r2SCAN meta-GGA gives NaBe2Ge3P7 (space group Pmmn) an atomic volume of 19.3 A^3/atom. r2SCAN meta-GGA predicts that Ca₃Mo₂O₉ (space group No. 62) has a volumetric mass density of 2.97 g/cm^3, an energy above the lowest-energy combination of other phases of 86 meV per atom and a cohesive energy of the solid of 5.81 eV per atom. r2SCAN meta-GGA predicts that NaLi₂Sc₅Co₄ (space group No. 123) has a G-modulus of 27 GPa and an elastic modulus (E) of 67 GPa. r2SCAN meta-GGA gives CaNbGa4S (space group P4/nmm) an E_form of -0.72 eV per atom. the study of a defect in DD-RSH-CAM (with r2SCAN+rVV10's lattice and size correction) gives the Hᵢ defect in Li₂Mg₅In₂O₉ (space group No. 8) a DD-RSH-CAM acceptor transition level of the defect relative to the valence band maximum of 5.77 eV, a DD-RSH-CAM depth of the defect's deepest level from the nearer band edge of 0.56 eV, a DD-RSH-CAM donor ionization energy of interstitial hydrogen (level below E_C) of 0.56 eV and a formation energy of interstitial H⁺ with the Fermi level at the valence band maximum (DD-RSH-CAM, H₂ gas reference) of -2.83 eV. r2SCAN meta-GGA predicts that Li₄Sr₄Ga₃AlN₈ (space group No. 1) has a net spin moment of 0.00 Bohr magnetons per atom. r2SCAN+rVV10 predicts that the (3-2-12) surface of Lu3Pd4 (space group R-3) has a specific surface energy of 1.59 J m⁻². r2SCAN+rVV10 gives In₆AsP₅ (space group No. 156) a K_0 of 68 GPa. r2SCAN+rVV10 gives Sr₃O₂(OH)₂ (0001) (space group No. 166) an EA (semi-local DFT) of 0.21 eV and a VBM depth below vacuum (semi-local functional) of 4.41 eV. r2SCAN+U predicts that Mg7NiO8 (space group P4/mmm) has a K_0 of 171 GPa. r2SCAN+rVV10 gives Sc6Cu2O (space group P21/c) a K_0 of 89 GPa. HSE06 hybrid DFT predicts that Tl2Ti2O7 (space group Fd-3m) has a net spin moment of 0.00 Bohr magnetons per atom. r2SCAN meta-GGA gives MgGaAl (space group No. 62) an atomic volume of 18.2 A^3/atom. r2SCAN meta-GGA gives Sm₄Re₃Al₅ (space group No. 20) a γ (most stable face and termination) of 1.18 J m⁻². r2SCAN meta-GGA predicts that In₁₄CrGe₆S₂₈ (0 1 1) (space group No. 2) (remark: may be polar) has a specific surface energy of 0.29 J m⁻². r2SCAN meta-GGA gives PbBiAl₂O₅F (space group No. 83) an E_form of -2.41 eV per atom. r2SCAN meta-GGA gives Hf₁₂Si₁₃ (space group No. 59) a degree of elongation of the equilibrium particle shape of 1.1, a particle flatness (Wulff model) of 1.1, an average surface energy of the equilibrium crystal shape of 1.73 J m⁻², a formation energy ΔE_f for a 5 nm crystallite of -0.569 eV per atom and a sphericity of the Wulff shape of 0.87. r2SCAN+U+rVV10 gives W₅Re₂O₂₂ (0 0 1) (space group No. 5) a VBM depth below vacuum (semi-local functional) of 8.82 eV and an EA (semi-local DFT) of 6.30 eV. r2SCANh gives Ru2TaIn (space group Fm-3m) an E_form of -0.55 eV per atom. r2SCAN meta-GGA gives the (111) surface of silica sodalite (SiO2) (space group Im-3m) a specific surface energy of 1.08 J m⁻². Experimentally, SiO2 (amorphous) has a mean surface energy of 0.259 J/m² (296 K, heat of solution). HSE06 hybrid DFT gives Be2GeSiAs4 (space group Pc) a net spin moment of 0.00 Bohr magnetons per atom. r2SCAN meta-GGA predicts that Th₂CoGe₂ (space group No. 12) has an E_form of -0.68 eV per atom. r2SCAN+rVV10 predicts that AlSeI (space group No. 62) has an atomic volume of 31.3 A^3/atom. r2SCAN meta-GGA predicts that alpha-PbO2-type tin dioxide has a volumetric mass density of 7.02 g/cm^3, an energy above the lowest-energy combination of other phases of 17 meV per atom and a cohesive energy of the solid of 4.79 eV per atom. Experimentally, SnO2 (P42/mnm) has a cohesive energy of 1381.1 kJ/mol (atomisation enthalpy at 298 K). Experimentally, SnO2 (cassiterite, P42/mnm) has a density of 6.9 g/cm³ (specific gravity).